DFT results

We ran r2SCAN on cubic LiBa<sub>4</sub>Bi<sub>3</sub>O<sub>12</sub> (#229) and found that its theoretical smallest direct gap is 0.981 eV.